First-principles data

| formula | symmetry | system | method | remark | result |
|---|---|---|---|---|---|
| transition state for the gas-phase abstraction reaction YCl3 + SiCl3 → YCl2 + SiCl4 | - | doublet path | ωB97X-D3(BJ) | - | magnitude of the imaginary frequency 106 cm-1; Y-Cl distance (shorter additional bond between the two reactants) 2.68 Å; Y-Cl Mayer bond order (shorter additional bond between the two reactants) 0.47; Y-Cl distance (longer additional bond between the two reactants) 2.86 Å; Y-Cl Mayer bond order (longer additional bond between the two reactants) 0.29; total Hirshfeld charge on the first reactant's atoms -0.08 e |
| solid Al2(C11H23NO3)2(Me)2 (C11H23NO3 has SMILES COCCN(CC(C)(C)[O-])CC(C)(C)[O-]) | - | molecular crystal, space group P-1, 1 formula unit per primitive cell | rev-vdW-DF2 | - | shortest intermolecular Al-C contact 4.38 Å |
| Ge | - | substitutional carbon dopant complexed with a substitutional nitrogen dopant (C_Ge–N_Ge), at the measured lattice, charge -3, C1 symmetry, local vibrational mode: the 3rd highest of 5, mainly a stretch of Ge-N | HSE06 | - | harmonic wavenumber (64-site cell, one k-point) 530 cm-1 |
| ligand exchange reaction [Rh(H2O)6]³⁺ + C3H3N2⁻ → [Rh(C3H4N2)(OH)(H2O)4]²⁺ + H2O in water | - | ligand, in any protonation state: pyrazole | r2SCAN-D4/SMD//B3LYP-D4 with no outer waters | the same calculation in ωB97M-V/SMD missed its lab check; the method's mean absolute error on like measurements is 10.1 log units | log10 of the binding constant at 25 °C 36.6 |
| single Co adatom on a coherently strained Ti bilayer on a substrate of Ta(110) | - | - | transition-state theory on PBEsol | not checked against measurements; functionals disagree on its spin; the added element's arrangement is assumed; the prefactor is assumed, and may be tenfold off | rate per path of exchange with a surface atom (25 °C) 440 s⁻¹; rate per path of exchange with a surface atom (100 °C) 40000 s⁻¹; rate per path of exchange with a surface atom (250 °C) 6.7e+06 s⁻¹; rate per path of exchange with a surface atom (400 °C) 1.2e+08 s⁻¹ |
| InGaZnO4 (amorphous, OH coverage 6.9 nm⁻²) | - | reaction O-H* + SiH2I2 → O-SiH2I* + HI (first ligand exchange), 1.16 nm² cell | HSE06-D3(BJ)//r2SCAN+rVV10 | r2SCAN+rVV10 missed its lab check on barriers; a higher saddle may lie on the way; one patch of a glass that a learned potential made; the saddle covers only part of the step | activation barrier (largest rise from a minimum to a saddle) 0.78 eV; transition-state energy (relative to the separated reactants) -0.56 eV; reverse barrier (from an intermediate) 1.54 eV; overall barrier (largest rise from any state to a later one, desorption included) 1.31 eV |
| substitutional Cu at the Al site of the Σ5 (210)[001] symmetric tilt grain boundary in CsCl-type NiAl | - | one solute atom per 0.73 nm² | r2SCAN | not checked against measurements; the host has moments that may be an artifact | Rice-Wang change in the work of separation per solute atom (negative if embrittling) (solute at its most stable site on either fracture surface) -0.19 eV; change in the work of separation per area (solute at its most stable site on either fracture surface) -0.04 J/m²; free-surface segregation energy from a substitutional site in bulk NiAl (negative if bound) (solute at its most stable site on either fracture surface) -0.32 eV |
| monoclinic ZrO2 | P2_1/c | carbon-for-oxygen substitution complexed with a tantalum-for-zirconium substitution (C_O–Ta_Zr), charge 0, spin 1/2, on the O site with 4 Zr at a mean 2.21 Å, about C1 symmetry, nucleus: O with 4 Zr at 2.15 to 2.27 Å, 2.76 Å from the atom with the most spin | r2SCAN on HSE06 geometries | this charge is never the stable one; in a test radical the isotropic part was over 25% off the all-electron value | isotropic ¹⁷O hyperfine coupling a -5.79 MHz; axial ¹⁷O hyperfine coupling b (A∥ = a + 2b) -3.53 MHz |
| 4H-SiC | P63mc | Ta on C's site, 4H polytype, quasi-cubic (k) C site, charge +2, 1 unpaired electron, Ta relaxed off the site | HSE06 (partly with r2SCAN force constants) + T-matrix | not checked against measurements; the defect's scattering is probably a little low; a charged defect's resonance can depend on the cell's size; leaves out scattering by the defect's spin or reorientation; from a small supercell, whose images affect the defect strongly | lowest resonant phonon-scattering frequency (sharp or broad, from the scattering phase shifts) 3.1 THz |
| the aqueous oxidation of the Si-H bond of SiF3-H by H2O2 with NH3 | - | 3 further explicit waters, etchant at 1 mol/L, its parts already together, multistep oxidation | PBE0-D3(BJ)/SMD//B3LYP-D4 | this method missed its lab check; the change with temperature is unreliable | log10 of the Eyring rate per bond in s⁻¹ (80 °C, 1 mol/L of preassociated etchant) 1.8 |
| m-HfO2 | - | tungsten-for-hafnium substitution complexed with a zirconium-for-hafnium substitution (W_Hf–Zr_Hf), charge 0, spin 1, about C1 symmetry, nucleus: Zr with 7 O at 2.04 to 2.27 Å, part of the defect, 3.91 Å from the atom with the most spin | PBEsol on HSE06 geometries | hardly checked against measurements for such a metal; the isotropic part lacks core polarization | axial ⁹¹Zr hyperfine coupling b (A∥ = a + 2b) 0.54 MHz |
| MgZnO2 | Pmc2_1 | nickel interstitial defect (Ni_i), an ordered alloy, in the growth that favours it most, with chemical potentials relative to the elements of 0 eV for Ni | r2SCAN with HSE06 band edges | a lower state may be missing; not checked against measurements | formation energy with Fermi level at valence band top (charge +1) 0.45 eV; formation energy with Fermi level at valence band top (charge 0) 3.41 eV |
| bare β-Si3N4(0001) | - | Al atom (bonded to 3 C, and to N of the surface) of intact adsorbed AlEt3, coverage 0.67 per nm² | HSE06 ΔSCF on r2SCAN+rVV10 geometries | not checked against measurements; the surface is metastable, as it has a lower form; at best metastable, as a reacted form is lower | core-level Al 2p3/2 binding-energy shift (relative to Al bonded to 3 C in gaseous AlEt3) 0.46 eV |
| InAs (F-43m) with Mn on 3.12% of the In sites (5.6×10²⁰ cm⁻³) | - | periodic array of neutral dopants, at the undoped r2SCAN+rVV10 lattice, no spin-orbit coupling | LAK on r2SCAN geometries | not checked against measurements; one dopant per cell can't show mixed charge states | number of free holes per dopant 1 |
| corundum (Al2O3) | - | iridium interstitial defect (Ir_i), charge +2, spin 1/2, about Ci symmetry, nucleus: Al with 6 O at 1.82 to 2.08 Å, 2.87 Å from the atom with the most spin, mean of 2 alike | DD-PBE0 on HSE06 geometries | - | quadrupole coupling eQVzz/h of ²⁷Al -2.43 MHz; net spin on the atom (in its Voronoi cell) -0.002 electrons |
| aqueous oxidation of the Si-Si bond of Si(OSiH3)(SiH3)2-SiH3 (a cluster model of silicon under its native oxide) by HO2⁻ | - | 3 further explicit waters, etchant at 1 mol/L, multistep oxidation | ωB97M-V/C-PCM//B3LYP-D4 | this method missed its lab check; the change with temperature is unreliable | log10 of the Eyring rate per bond in s⁻¹ (80 °C, 1 mol/L of etchant) 8.5 |
| tetragonal GeO2 | - | sulfur interstitial defect (S_i), in the lowest form on its migration path | HSE06 | a rival form or path lies close; not checked against measurements | lowest principal value of the elastic dipole (positive if it expands the crystal) (charge +2, Fermi level at the valence band top) 27.5 eV; middle principal value of the elastic dipole (positive if it expands the crystal) (charge +2, Fermi level at the valence band top) 30.0 eV; highest principal value of the elastic dipole (positive if it expands the crystal) (charge +2, Fermi level at the valence band top) 39.7 eV |
| amorphous ternary oxide containing indium and gallium in a mole ratio of 1 to 5 | - | Ga atom (bonded to 5 O; 3.84 Å from the defect) at an O vacancy with one H 2.8 Å away (charge -1; as H on metal; the missing O was bonded to 3 Ga; the metals nearest to the vacant site are Ga at 1.5 Å, Ga at 1.7 Å, Ga at 2.2 Å, Ga at 3.2 Å and Ga at 3.3 Å) | LAK on r2SCAN geometries | such values missed their lab check; a learned potential made the glass; metals trap two of the electrons, and in HSE06 such forms are almost never as stable as charge +1 | quadrupole coupling C_Q of ⁷¹Ga 14.6 MHz |
| bilayer of a-Hf0.5Zr0.5O2 on top of a-SiO2 | - | O atom (bonded to 2 Hf at 1.91 to 1.98 Å with an angle of 119°; 2.3 Å from the defect's centre; 0.2 Å into the amorphous SiO2 from the interface) at interstitial H (charge -1; 2.5 Å into the amorphous SiO2 from the interface) in a stack | PBEsol ΔSCF on HSE06 geometries | atoms' shifts narrowly missed their lab check; one small model of the interface | core-level O 1s binding-energy shift (relative to the same atom without the defect) -1.83 eV; initial-state part of the O 1s shift (relative to the same atom without the defect) -1.29 eV; final-state (screening) part of the O 1s shift (relative to the same atom without the defect) -0.54 eV |
| TaBr5 adsorbed on Si-terminated TaSi2(10-12) precovered with 7.9 Cl per nm² | - | 1.53 nm² cell | rev-vdW-DF2 | the surface itself rearranges; the layer rearranges into a lower form than its reference; may include a further rebuilding of the surface | net Bader charge on the adsorbate 0.02 e; work function change on adsorption -0.18 eV; highest harmonic wavenumber of the adsorbate 278 cm-1 |
| N atom adsorbed on Ir(111) at a CH2CHCH2 precoverage of 2.9 nm⁻² | - | 1.03 nm² cell | rev-vdW-DF2 | - | shortest bond from adsorbate N to surface Ir 1.96 Å |
| low-cristobalite SiO2(101) (single-silanol coverage: 4.9 nm⁻²) | - | band of the O-H stretch of weakly hydrogen-bonded OH bonded to Si (the lower in wavenumber of 2 such; one mode per cell) at the reacting site before the step O-H* + Hf(NEtMe)4 → O-Hf(NEtMe)3* + HNEtMe, 1.6 nm² cell | r2SCAN+rVV10 | such values missed their lab check in r2SCAN+rVV10; rough for a hydrogen-bonded group | anharmonic wavenumber (Morse estimate) 3500 cm-1 |
| amorphous SrTiO3 | - | reaction Ti-O + NH3 → Ti-NH2 + H-O of one molecule with one Ti-O bond, at one 1.77 Å bond picked for a low transition state, with the attacked Ti bonded to 5 O, and the leaving O to 1 Ti and 3 Sr at angles of 91°, 100° and 147° to the bond, in the product | r2SCAN+rVV10 | a learned potential made the glass; other bonds change too; the attacked bond doesn't fully break | Bader charge of the attacked Ti 2.24 e; Bader charge of the leaving O -1.37 e; Bader charge of the molecule's N -1.44 e; Bader charge of the transferred H 0.59 e |
| Nb3Al | Pm-3n | isolated [100] wire in vacuum, 0.42 nm in diameter,, 4 atoms per repeat, as AlNb3 | RPBE on rescaled r2SCAN geometries | this method missed its lab check on elements' work functions; counted from a Fermi level inside its gap | work function 3.69 eV |